crystal, space group, system, method, a [Å], lattice constant c [Å], mass density [g/cm³], average nearest-neighbor distance ⟨d_NN⟩ [Å], minimum first-shell coordination distance d_min of Sc [Å], distance from scandium to the furthest atom in its first coordination sphere [Å]
ordered YSc0.5In0.5N2, "P4mm, tetragonal", +1% isotropic strain within the (001) plane, r²SCAN, 3.412, 9.372, 5.989, 2.274, 2.196, 2.413